Task: estimate the HSE06 result for Lu on Hf's site next to Lu on Hf's site in monoclinic HfO2 (P21/c) (remark: the host may rearrange around Lu_Hf–Lu_Hf(0)).
Answer: pairing energy (energy released on pairing) for Lu_Hf× + Lu_Hf× → (Lu_Hf-Lu_Hf)× 1.15 eV